Formula  Case  Functional  Remark  Sole stable charge state within the Si0.75Ge0.25 band gap [e]
Si dangling bond (backed by three Si) with added OH near the interface of SiO2 on Si0.75Ge0.25(001) strained to Si  0.8 Å into the Si0.75Ge0.25 from interface 2  r2SCAN meta-GGA  one site in one model; shallow levels aren't counted; a lower structure may be missing; its depth differs with its charge  0.00